First-principles data

antiparallel bilayer of GaSe-type GaTe midway between AbbA BaaB and AbbA CbbC stacking, sites lettered from the bottom, anions in capitals by optB86b-vdW (remark: not checked against measurements; sensitive to the choice of valence shells) -> energy relative to AbbA BaaB stacking 17.97 meV per unit cell, interlayer spacing between the facing atomic planes 3.550 Å
bilayer AlSe (GaSe type), antiparallel, AbbA CbbC, sites lettered from the bottom, anions in capitals by DFT-LDA (remark: not checked against measurements) -> energy relative to AbbA BaaB stacking 3.75 meV per unit cell, interlayer spacing between the facing atomic planes 3.169 Å, interlayer shear mode of rigid layers 14.6 cm-1, interlayer breathing mode of rigid layers 27.5 cm-1
bilayer of GaSe-type Ga2SeTe (Se-Ga-Ga-Te from the bottom) midway between AbbA BaaB and AbbA CbbC stacking, sites lettered from the bottom, anions in capitals by optB86b-vdW (remark: not checked against measurements; sensitive to the choice of valence shells) -> energy relative to AbbA BaaB stacking 14.75 meV per unit cell, interlayer spacing between the facing atomic planes 3.435 Å
bilayer of GaSe-type GaInSe2 (Se-Ga-In-Se from the bottom) in AbbA AccA stacking, sites lettered from the bottom, anions in capitals by DFT-LDA (remark: not checked against measurements) -> energy relative to AbbA BaaB stacking 64.79 meV per unit cell, interlayer spacing between the facing atomic planes 3.736 Å, electrostatic potential step (vacuum above minus below) -403.1 mV